Computed values

With r²SCAN, we obtain for Mg2Zn3O5 (space group #119) (6 GPa) a lattice thermal conductivity at 300 K, averaged over x, y and z of 28.59 W/mK, an in-plane (⊥ c) lattice thermal conductivity at 300 K of 34.21 W/mK and a mean phonon thermal conductivity κph at 300 K, excluding phonon-isotope scattering of 30.90 W/mK.